When BaCaRe2H18 [P-3m1] (+1.2% uniaxial strain along [0001]) is calculated with PBE, the average transverse strain is -0.352 %. When CuGaSSe [Cc] (-1.2% biaxial strain in the (100) plane) is calculated with PBE, the computed minimum direct energy gap is 0.377 eV. Experiment gives unstrained CuGaSSe (I-42d) an optical gap of 1.92 eV (absorption).